Computed values

At the r2SCAN meta-GGA level, CaGeN [P4/nmm] shows an E_f of -0.78 eV atom⁻¹. At the r2SCAN+rVV10 level, MnCo [Pm-3m] shows a G of 124 GPa and a Young's modulus E of 311 GPa. According to HSE06 with spin-orbit coupling where it matters, at 300 K, SnBeSb2 [I-42d] has a m*_DOS,e (HSE06) of 0.52 mₑ. According to Boltzmann equation in r2SCAN+U, with Sc's mass set to 88.9, Sc2MnNiO6 [P21/c] (temperature: 300, mass of: Sc, mass: 88.9) (remark: without scattering by spins) has an orientation-averaged phonon thermal conductivity at 300 K from the Boltzmann transport equation using r²SCAN+U and a modified mass for one element of 4.10 W m⁻¹ K⁻¹, a maximum directional κ_lat at T = 300 K from the phonon BTE with r²SCAN+U force constants and an artificial mass for one element of 4.49 W m⁻¹ K⁻¹, a r2SCAN+U BTE phonon thermal conductivity κph in the direction of poorest heat conduction at 300 K, with one element's atomic mass changed of 3.55 W m⁻¹ K⁻¹, a ratio of highest to lowest directional lattice thermal conductivity at 300 K from the Boltzmann transport equation with r2SCAN+U and a modified atomic mass for one element of 1.27, an average κL without isotope scattering at 300 K (r2SCAN+U BTE, one element's mass changed) of 4.11 W m⁻¹ K⁻¹ and an a-axis lattice thermal conductivity at 300 K (BTE, r2SCAN+U, atomic mass of one element modified) of 4.26 W m⁻¹ K⁻¹. According to derived from displacements and Berry phases for the dielectric response (r2SCAN), ScCrTeO6 [P321] has a frequency of the softest polar mode of 129 cm-1. According to HSE06 hybrid DFT, ZrCuCsSe3 [Cmcm] has a calculated energy gap of 1.03 eV. At the r2SCAN with the gap of HSE06, with independent particles level, La4CaSi3O13 [P-3] shows a film extinction coefficient at 193 nm of 0.02 and a refractive index n of the film at 193 nm of 2.21. According to r2SCAN+rVV10, Mg2In2TeS4 [P-3m1] has a phonon mean free path at 50% cumulative lattice thermal conductivity at 300 K (BTE, r2SCAN) of 45.1 nm and a τ_4ph⁻¹/τ_tot⁻¹ for heat-carrying modes (r2SCAN-BTE, T = 300 K) of 8.8 %. According to Meep, on r2SCAN+rVV10, NaCu4Sb2 [R-3m] has a wire-grid polarizer extinction ratio at 248 nm of 24.4 dB and a wire-grid polarizer transmittance at 248 nm of 45 %. At the strained cells' stresses (r2SCAN+rVV10) level, ordered Sn0.5Ge0.5Te [R3m] shows a longitudinal elastic constant supplied to AMSET of 68 GPa. At the r2SCAN+DMFT at 600 K with a fixed double counting level, GaMnGe [P4/nmm] shows a daylight transmittance of a 10 nm film of the metal from dynamical mean-field theory of 18 %, an Eg from paramagnetic DMFT optics of 0.0 eV, a DMFT optical conductivity integrated up to 0.5 eV, normalized to the band-structure value of 101 %, an optical absorption coefficient α at λ = 5000 nm (DMFT) of 18.5 per μm, a reflectance at a wavelength of 5000 nm from dynamical mean-field theory of 76 % and a DMFT solar absorptance of a flat surface of 45.9 %. At the r2SCAN meta-GGA level, Y3C2 [C2/m] shows a maximum atomic magnetic moment μ_max of 0.05 μB, a μ0M of 0.11 T and a magnitude of the spin polarization at the Fermi level of 48 %.